With harmonic transition-state theory on rev-vdW-DF2, we obtain for the reaction Al(N(CH3)2)2(iPr-amd)* → Al(N(CH3)2)2* + iPr-amd* on Al-terminated NiAl(100) (iPr-amd: N,N'-diisopropylacetamidinate) (remark: this method missed its lab check on barriers) a log10 kf(200 °C) in s⁻¹ of 5.2, a log10 kf(300 °C) in s⁻¹ of 6.6, a log10 kf(400 °C) in s⁻¹ of 7.6, a log10 kb (s⁻¹ per site, unit coverages) at 300 °C of -3.2 and a log10 of the reaction probability per gas-surface collision at 300 °C of 0.0.
With harmonic transition-state theory on RPBE//rev-vdW-DF2, we obtain for the reaction Ru(Me-amd)2(CO)2* → Ru(CH3NC(CH3)NCH2)(Me-amd)(CO)2* + H* on Ru(10-15) precovered with 5.9 Si per nm² (1.69 nm² cell, Me-amd: N,N'-dimethylacetamidinate) (remark: an adsorbed state may be short-lived; may be too fast, as any rise to the separated fragments isn't counted; the reactant is unbound in this method, so this means little) a log10 kf(200 °C) in s⁻¹ of 7.0, a log10 kf(300 °C) in s⁻¹ of 8.2 and a log10 kf(400 °C) in s⁻¹ of 9.0.
With harmonic transition-state theory on optB88-vdW//rev-vdW-DF2, we obtain for the reaction Zr(CH3)Cp2* → ZrCp2* + CH3* on Si-terminated ZrSi2(021) (axes c < a < b) (remark: the same calculation in rev-vdW-DF2 missed its lab check on barriers) a log10 kf(200 °C) in s⁻¹ of 6.9, a log10 kf(300 °C) in s⁻¹ of 8.0, a log10 kf(400 °C) in s⁻¹ of 8.7 and a log10 kb (s⁻¹ per site, unit coverages) at 300 °C of -2.1.
Calculations on SiH2F2(ads) → SiH2F(ads) + F(ads) on Si-terminated Mo5Si3(110) with harmonic transition-state theory on r2SCAN+rVV10//rev-vdW-DF2 (remark: the same calculation in rev-vdW-DF2 missed its lab check on barriers; it probably has a faster way to split) yield a log10 kf(200 °C) in s⁻¹ of -2.9, a log10 kf(300 °C) in s⁻¹ of -0.2, a log10 kf(400 °C) in s⁻¹ of 1.7, a log10 kb (s⁻¹ per site, unit coverages) at 300 °C of 0.4 and a log10 of the reaction probability per gas-surface collision at 300 °C of -5.0.
Calculations on CH2(ads) → CH(ads) + H(ads) on CoSi2(110) with mixed Co/Si termination with harmonic transition-state theory on r2SCAN+rVV10//rev-vdW-DF2 (remark: the same calculation in rev-vdW-DF2 missed its lab check on barriers; a much lower path may exist) yield a log10 kf(200 °C) in s⁻¹ of -0.8, a log10 kf(300 °C) in s⁻¹ of 1.7, a log10 kf(400 °C) in s⁻¹ of 3.4 and a log10 kb (s⁻¹ per site, unit coverages) at 300 °C of 3.0.
Calculations on N2H4* → NH2NH* + H* on Mo(321) already carrying 10.8 × 10¹⁴ F adatoms/cm² (A = 1.11 nm²) with harmonic transition-state theory on r2SCAN+rVV10//rev-vdW-DF2 (remark: the same calculation in rev-vdW-DF2 missed its lab check on clean surfaces' barriers; the layer rearranges into a higher form than its reference, and a lower one may exist) yield a log10 kf(200 °C) in s⁻¹ of 4.9, a log10 kf(300 °C) in s⁻¹ of 6.2 and a log10 kf(400 °C) in s⁻¹ of 7.1.
Calculations on the elementary step CHOH* → COH* + H* on the Si-terminated (210) surface of HfSi (cell with b < c < a) with harmonic transition-state theory on rev-vdW-DF2 (remark: this method missed its lab check on barriers) yield a log10 kf(200 °C) in s⁻¹ of 2.4, a log10 kf(300 °C) in s⁻¹ of 4.3, a log10 kf(400 °C) in s⁻¹ of 5.6 and a log10 kb (s⁻¹ per site, unit coverages) at 300 °C of 7.3.
With harmonic transition-state theory on optB88-vdW//rev-vdW-DF2, we obtain for the reaction Hf(NH3)I* → Hf(NH3)* + I* on Hf/N-terminated HfN(100) (remark: the same calculation in rev-vdW-DF2 missed its lab check on barriers) a log10 kf(200 °C) in s⁻¹ of 7.6, a log10 kf(300 °C) in s⁻¹ of 8.6 and a log10 kf(400 °C) in s⁻¹ of 9.4.
Calculations on the reaction Si3H8* → SiH3SiH2* + SiH3* on Si-terminated IrSi(011) (axes b < a < c) precovered with 2.5 CH2CHCH2 per nm² (A = 1.57 nm²) with harmonic transition-state theory on optB88-vdW//rev-vdW-DF2 (remark: the same calculation in rev-vdW-DF2 missed its lab check on clean surfaces' barriers; it may split as it lands; the layer rearranges into a higher form than its reference, and a lower one may exist; the path may rise further; only an estimate, as no saddle converged; further bonds break past the saddle) yield a log10 kf(200 °C) in s⁻¹ of 0.9, a log10 kf(300 °C) in s⁻¹ of 2.8 and a log10 kf(400 °C) in s⁻¹ of 4.1.
Calculations on Ta(CH3)Cl2* → TaCl2* + CH3* on the N-terminated ε-TaN(10-11) surface with harmonic transition-state theory on r2SCAN+rVV10//rev-vdW-DF2 (remark: the same calculation in rev-vdW-DF2 missed its lab check on barriers) yield a log10 kf(200 °C) in s⁻¹ of 3.6, a log10 kf(300 °C) in s⁻¹ of 5.1, a log10 kf(400 °C) in s⁻¹ of 6.1 and a log10 kb (s⁻¹ per site, unit coverages) at 300 °C of 3.3.
Calculations on the reaction SiClF3* → SiClF2* + F* on Mo/Si-terminated tetragonal MoSi2(110) with harmonic transition-state theory on rev-vdW-DF2 (remark: this method missed its lab check on barriers; DFT didn't follow the whole path) yield a log10 kf(200 °C) in s⁻¹ of 7.0, a log10 kf(300 °C) in s⁻¹ of 7.9, a log10 kf(400 °C) in s⁻¹ of 8.6, a log10 kb (s⁻¹ per site, unit coverages) at 300 °C of 2.1 and a log10 of the reaction probability per gas-surface collision at 300 °C of -4.2.
With harmonic transition-state theory on optB88-vdW//rev-vdW-DF2, we obtain for the reaction AlI3* → AlI2* + I* on Al/Ir-terminated IrAl(110) precovered with 4.9 I per nm² (1.02 nm² cell) (remark: the same calculation in rev-vdW-DF2 missed its lab check on clean surfaces' barriers; may be too fast, as any rise to the separated fragments isn't counted) a log10 kf(200 °C) in s⁻¹ of 7.5, a log10 kf(300 °C) in s⁻¹ of 8.4 and a log10 kf(400 °C) in s⁻¹ of 9.0.
With harmonic transition-state theory on optB88-vdW//rev-vdW-DF2, we obtain for the reaction Ir(acac)(CO)2* → Ir(acac)(CO)* + CO* on Ir(111) precovered with 15.5 Zn per nm² (1.61 nm² cell, acac: acetylacetonate) (remark: the same calculation in rev-vdW-DF2 missed its lab check on clean surfaces' barriers; may be too fast, as any rise to the separated fragments isn't counted) a log10 kf(200 °C) in s⁻¹ of 1.1, a log10 kf(300 °C) in s⁻¹ of 3.3, a log10 kf(400 °C) in s⁻¹ of 4.8 and a log10 of the reaction probability per gas-surface collision at 300 °C of -5.4.
Calculations on the dissociation of adsorbed HCO into adsorbed CH and O on Al(CH3)-precovered Al/Co-terminated CoAl(110) (3.3 Al(CH3)/nm²) (A = 0.91 nm²) with harmonic transition-state theory on r2SCAN+rVV10//rev-vdW-DF2 (remark: the same calculation in rev-vdW-DF2 missed its lab check on clean surfaces' barriers; the energy of spin polarization is rev-vdW-DF2's; the program warned about an electronic state; the slab's lower magnetic state isn't used) yield a log10 kf(200 °C) in s⁻¹ of 7.4, a log10 kf(300 °C) in s⁻¹ of 8.4, a log10 kf(400 °C) in s⁻¹ of 9.1 and a log10 kb (s⁻¹ per site, unit coverages) at 300 °C of 0.4.
With harmonic transition-state theory on optB88-vdW//rev-vdW-DF2, we obtain for scission of surface-bound CNH2 into surface-bound NH2 and a carbon adatom on the Al termination of Ni2Al3(10-11) (remark: the same calculation in rev-vdW-DF2 missed its lab check on barriers) a log10 kf(200 °C) in s⁻¹ of 8.2, a log10 kf(300 °C) in s⁻¹ of 9.1, a log10 kf(400 °C) in s⁻¹ of 9.8 and a log10 kb (s⁻¹ per site, unit coverages) at 300 °C of -5.6.
With harmonic transition-state theory on rev-vdW-DF2, we obtain for the reaction Si2H6* → SiH3SiH2* + H* on Si-terminated C54-TiSi2(111) precovered with 3.9 (Cp) per nm² (1.82 nm² cell) (remark: this method missed its lab check on clean surfaces' barriers; the layer has a lower arrangement that the search missed; the saddle has no imaginary mode on a rigid slab; getting through the layer probably has a higher barrier) a log10 kf(200 °C) in s⁻¹ of 3.6, a log10 kf(300 °C) in s⁻¹ of 4.8, a log10 kf(400 °C) in s⁻¹ of 5.6 and a common logarithm of the reaction probability per surface collision from the gas phase at 300 °C, layer blocking not included of -8.0.
Calculations on the reaction TiBr4* + H* → TiBr3* + HBr* on Al-terminated Al3Ti(110) precovered with 17.1 H per nm² (1.4 nm² cell) with harmonic transition-state theory on r2SCAN+rVV10//rev-vdW-DF2 (remark: the same calculation in rev-vdW-DF2 missed its lab check on clean surfaces' barriers; the barrier may be too high, as the path starts above the reactants' lowest state; the layer rearranges into a higher form than its reference, and a lower one may exist; the search may have missed a lower arrangement of the layer; may be too fast, as any rise to the separated fragments isn't counted) yield a log10 of the forward rate constant in s⁻¹ at 200 °C, per site at unit coverages of -16.7, a log10 of the forward rate constant in s⁻¹ at 300 °C, per site at unit coverages of -11.4 and a log10 of the forward rate constant in s⁻¹ at 400 °C, per site at unit coverages of -7.6.
Calculations on the surface reaction Ta(CH3)3Cl2* → Ta(CH2)(CH3)2Cl2* + H* on aluminum-terminated Al3Ta(110) precovered with 7.2 CH3/nm² (A = 1.4 nm²) with harmonic transition-state theory on r2SCAN+rVV10//rev-vdW-DF2 (remark: the same calculation in rev-vdW-DF2 missed its lab check on clean surfaces' barriers; the layer has a lower arrangement that the search missed; a lower path may have been missed; may be too fast, as any rise to the separated fragments isn't counted) yield a log10 kf(200 °C) in s⁻¹ of -5.5, a log10 kf(300 °C) in s⁻¹ of -2.5, a log10 kf(400 °C) in s⁻¹ of -0.4 and a common logarithm of the reaction probability per surface collision from the gas phase at 300 °C, layer blocking not included of -16.2.
Calculations on the reaction HCHO* → CH2* + O* on Rh(111) precovered with 11.9 F per nm² (1.01 nm² cell) with harmonic transition-state theory on optB88-vdW//rev-vdW-DF2 (remark: the same calculation in rev-vdW-DF2 missed its lab check on clean surfaces' barriers; the barrier may be too high, as the path starts above the reactants' lowest state; the layer rearranges into a higher form than its reference, and a lower one may exist) yield a log10 kf(200 °C) in s⁻¹ of -21.2, a log10 kf(300 °C) in s⁻¹ of -15.4, a log10 kf(400 °C) in s⁻¹ of -11.3, a log10 kb (s⁻¹ per site, unit coverages) at 300 °C of -4.4 and a common logarithm of the reaction probability per surface collision from the gas phase at 300 °C, layer blocking not included of -21.5.
Calculations on the AlH(CH3)2F + RuF4 → Ru(CH3)F4 + AlH(CH3)F reaction with all species adsorbed on Al/Ru-terminated RuAl(110) with harmonic transition-state theory on r2SCAN+rVV10//rev-vdW-DF2 (remark: the same calculation in rev-vdW-DF2 missed its lab check on barriers; the energy of spin polarization is rev-vdW-DF2's; only an estimate, as no saddle converged; the slab's lower magnetic state isn't used) yield a log10 of the forward rate constant in s⁻¹ at 200 °C, per site at unit coverages of 0.9, a log10 of the forward rate constant in s⁻¹ at 300 °C, per site at unit coverages of 3.0 and a log10 of the forward rate constant in s⁻¹ at 400 °C, per site at unit coverages of 4.4.
With harmonic transition-state theory on r2SCAN+rVV10//rev-vdW-DF2, we obtain for the reaction SiC(CH3)(NCH3)2* → Me-amd* + Si* on Ni/Si-terminated NiSi(010) (axes b < a < c) (Me-amd: N,N'-dimethylacetamidinate) (remark: the same calculation in rev-vdW-DF2 missed its lab check on barriers; the surface itself rearranges; a pose that displaces a surface atom is lower) a log10 kf(200 °C) in s⁻¹ of 9.1, a log10 kf(300 °C) in s⁻¹ of 9.8 and a log10 kf(400 °C) in s⁻¹ of 10.3.
With harmonic transition-state theory on RPBE//rev-vdW-DF2, we obtain for the reaction Cu(dmap)2* + H* → Cu(dmap)* + Hdmap* on Al/Cu-terminated θ-CuAl2(101) (Hdmap: 1-dimethylamino-2-propanol, dmap: 1-dimethylamino-2-propoxide) (remark: a bond is so stretched that an adsorbate may be little more than its pieces; the barrier may be far too high, as the path may not begin at the reactant's lowest pose; only an estimate, as no saddle converged) a log10 of the forward rate constant in s⁻¹ at 200 °C, per site at unit coverages of 4.7, a log10 of the forward rate constant in s⁻¹ at 300 °C, per site at unit coverages of 6.1 and a log10 of the forward rate constant in s⁻¹ at 400 °C, per site at unit coverages of 7.1.
Calculations on the splitting of surface-bound MoO2Cl2 into adsorbed MoO2Cl and one chlorine adatom on the silicon-terminated (110) face of Mo3Si precovered with 11.8 oxygen atoms per square nanometer (A = 1.35 nm²) with harmonic transition-state theory on r2SCAN+rVV10//rev-vdW-DF2 (remark: the same calculation in rev-vdW-DF2 missed its lab check on clean surfaces' barriers; the surface itself rearranges; the layer rearranges into a higher form than its reference, and a lower one may exist; it may split as it lands; the layer has a lower arrangement that the search missed) yield a log10 kf(200 °C) in s⁻¹ of 8.1, a log10 kf(300 °C) in s⁻¹ of 8.8 and a log10 kf(400 °C) in s⁻¹ of 9.3.
Calculations on the reaction SiH3CH3* → CH3* + SiH3* on Ni-terminated δ-Ni2Si(100) (axes b < a < c) precovered with 5.7 CO per nm² (A = 1.05 nm²) with harmonic transition-state theory on optB88-vdW//rev-vdW-DF2 (remark: the same calculation in rev-vdW-DF2 missed its lab check on clean surfaces' barriers; the layer rearranges into a higher form than its reference, and a lower one may exist; only an estimate, as no saddle converged) yield a log10 kf(200 °C) in s⁻¹ of -8.0, a log10 kf(300 °C) in s⁻¹ of -4.5, a log10 kf(400 °C) in s⁻¹ of -2.0, a log10 kb (s⁻¹ per site, unit coverages) at 300 °C of -0.7 and a common logarithm of the reaction probability per surface collision from the gas phase at 300 °C, layer blocking not included of -9.8.